First-principles data

[TASK] LaMnSbO6(11-20) surface [P312, trigonal], film thickness 7.7 Å: calculated band gap = 1.31 eV
[HSE06 hybrid DFT] Ca2Al2SiGeO8F2 [C2, monoclinic]: volume = 11.1 Å³ per atom
[PET-MAD-S 1.6 (machine-learned potential)] In8N3As5 [Pmm2, orthorhombic], point defect Se_As (site 1 of 3), substituted fraction x = 1/10: substitution energy = -0.91 eV
[r2SCAN meta-GGA] MgYAu4Zn2(11-20) surface [R-3m, rhombohedral], film thickness 9.0 Å: density of states within about 0.2 eV of the Fermi level = 0.432 states/eV per atom
[SevenNet-l3i5 (machine-learned potential)] RuCo4NiCu2 [Immm, orthorhombic] (remark: doubtful: the cell and its end members may not have kept one structure): energy of mixing from RuNi5Cu2 and RuCo5Cu2 in the Immm structure = 1.408 meV/atom
[r2SCAN meta-GGA] Ga3Al3PAs5 [P1, triclinic], point defect v_Ga⁰ (site 2 of 3), supercell of 24 atoms: mean outward shift of the defect site's first shell of neighbours = -0.092 Å, largest shift of a host atom = 0.124 Å
[vdW-DF-C09] Mn6FeCo5(001) surface [Immm, orthorhombic], film thickness 5.9 Å (remark: doubtful: it includes the strain energy of another functional's geometry): surface energy = 3.20 J/m²
[DFT (PBEsol)] 6H-BaRuO3 [P6_3/mmc, hexagonal], point defect H_O (site 1 of 2), substituted fraction x = 1/18: density of states within about 0.4 eV of the Fermi level = 0.625 states/eV per atom